gas-phase dissociation Mg(tBu)Cl → MgCl + tBu by CCSD(T)//ωB97X-D3(BJ) (remark: not checked against measurements) → bond dissociation energy at 0 K 2.14 eV
4H-silicon carbide, substitutional B impurity at the Si site, 4H polytype, charge -1, C3v symmetry, local vibrational mode: the highest of 3, mostly of atoms other than the defect's B, in a phonon gap by DFT-r2SCAN → share of the mode's kinetic energy (on a C 1.77 Å from the defect's B, the highest in share of 3 such) 0.17, share of the mode's kinetic energy (on a C 1.77 Å from the defect's B, the 2nd highest in share of 3 such) 0.16, share of the mode's kinetic energy (on a C 1.77 Å from the defect's B, the 3rd highest in share of 3 such) 0.15, share of the mode's kinetic energy (on a C 1.79 Å from the defect's B) 0.14
GeS₂ (amorphous), over 5 cells of 102 atoms by r2SCAN+rVV10 (remark: a learned potential made the glass) → density 2.72 g/cm³
clean (100) surface of silicon with p(2×2) ordering of buckled dimers, C atom (in CO; bonded to O, and to Si of the surface) of reacted Mo(CO)6 (split into C5MoO5 (on Si) and CO (on Si)), coverage 0.85 per nm² by r2SCAN on r2SCAN+rVV10 geometries (remark: other products may be lower) → Bader charge of C (ground state) 0.65 e
amorphous SiO2 with 4.1 OH per nm², reaction O-H* + SiHCl3 → O-SiHCl2* + HCl (first ligand exchange), 1.45 nm² cell by HSE06-D3(BJ)//r2SCAN+rVV10 (remark: r2SCAN+rVV10 missed its lab check on barriers; one patch of a glass that a learned potential made) → activation barrier (from the adsorbed state) 1.08 eV, transition-state energy (relative to the separated reactants) 0.30 eV, reverse barrier (from the adsorbed products) 0.95 eV, overall barrier (largest rise from any state to a later one, desorption included) 1.08 eV
clean Cu(111), O atom (bonded to N, and to Cu of the surface; one of 2 alike) of intact adsorbed NO2, coverage 1.14 per nm² by PBEsol ΔSCF on r2SCAN+rVV10 geometries (remark: not checked against measurements) → core-level O 1s binding-energy shift (relative to O bonded to 2 H in gaseous H2O, after adding the adsorbate-free surface's work function) -3.28 eV
amorphous In-Ga-Zn oxide (In:Ga:Zn = 4:1:1), random O atom, defect-free by LAK with a full core hole on r2SCAN geometries (remark: such values missed their lab check; a learned potential made the glass) → onset of the O K-edge absorption (where the cross-section reaches 0.25 Mb, with 1 eV broadening, calibrated to ZnO's measured peak, mean over the 3 sites where it's bonded to 3 In) 531.17 eV, onset of the O K-edge absorption (where the cross-section reaches 0.25 Mb, with 1 eV broadening, calibrated to ZnO's measured peak, mean over the 8 sites where it's bonded to 3 In and 1 Zn) 531.72 eV, onset of the O K-edge absorption (where the cross-section reaches 0.25 Mb, with 1 eV broadening, calibrated to ZnO's measured peak, mean over the 3 sites where it's bonded to 4 In) 531.27 eV, centroid of the O K-edge absorption (over 528 to 548 eV, with 1 eV broadening, calibrated to ZnO's measured peak, mean over 32 sites) 538.33 eV, centroid of the O K-edge absorption (over 528 to 548 eV, with 1 eV broadening, calibrated to ZnO's measured peak, lowest of 32 sites) 537.72 eV, centroid of the O K-edge absorption (over 528 to 548 eV, with 1 eV broadening, calibrated to ZnO's measured peak, highest of 32 sites) 538.92 eV
a-InGaZnO₄, O atom (bonded to 1 In, 1 Ga and 1 Zn; 2.84 Å from the defect) at interstitial H (charge -1; as H on metal; nearest metals In at 1.8 Å, In at 2.0 Å, Ga at 2.7 Å, Zn at 2.7 Å and Zn at 3.0 Å) by HSE06 on r2SCAN geometries (remark: such values missed their lab check; a learned potential made the glass; usually not the lowest form at this charge; includes a lasting rearrangement of the glass) → quadrupole coupling C_Q of ¹⁷O 4.91 MHz